Simulation summary

Cd2GaPN4 in Pmn2_1, orthorhombic, on the lattice of Cd2InPN4 by r2SCAN (remark: without LO-TO splitting) => highest-frequency Γ mode without LO–TO splitting 850 cm^-1
Sn2Cd2SSe3 in R3m, rhombohedral, on the lattice of Sn2Ge2SSe3 by HSEsol (remark: doubtful: the gap is so narrow that the bands may be crossed or inverted) => calculated min. direct gap 0.679 eV
RaS2 in C2/c by PBEsol => direction-averaged optical dielectric constant 5.237, orientationally averaged refractive index in the long-wavelength limit 2.288
ordered Ge0.4Si0.6 in Imma, orthorhombic by r2SCAN => transverse elastic wave velocity in the polycrystal 4.218 km s⁻¹, Debye characteristic temperature from elastic data 501.8 K
Li2Ba2ZrS5 in C2/m, monoclinic by PBEsol => average volume per atom 22.5 A^3/atom
Mg3Sc3Pt2 in P-62m by LDA (remark: doubtful) => DOS near E_F (about ±0.2 eV) 0.723 states/eV per atom
NbAlCo4 in F-43m, cubic by PET-OMat-S (machine-learned potential) => Voigt–Reuss–Hill shear modulus 71.08 GPa, Young's modulus (Voigt–Reuss–Hill average) 191.1 GPa, elastic stiffness constant C11 279.5 GPa, elastic stiffness constant C12 167.4 GPa, elastic stiffness constant C44 83.32 GPa, Poisson's ratio ν_H in the Hill approximation 0.344
Cd2GeSiAs4 in I-4, tetragonal, at 3 GPa by PET-OMAD-S (machine-learned potential) (remark: without LO-TO splitting) => highest-frequency Γ mode without LO–TO splitting 392 cm^-1
Ga2Al3As3Sb2 in Imm2, orthorhombic, -1.5% biaxial strain in the (001) plane by r2SCAN => average volume per atom 24.9 A^3/atom
TiAgCu4 in F-43m, cubic by LDA => E_form -0.07 eV atom⁻¹
Ir5Co in P4/mmm, tetragonal by PET-OMat-S (machine-learned potential) => Voigt–Reuss–Hill shear modulus 195.8 GPa, Young's modulus (Voigt–Reuss–Hill average) 482.4 GPa, elastic stiffness constant C11 593.1 GPa, elastic stiffness constant C12 117.9 GPa, elastic stiffness constant C13 198.8 GPa, elastic stiffness constant C33 482.6 GPa
BaSrAgAuO4 in P-1 by PBEsol => average volume per atom 16.4 A^3/atom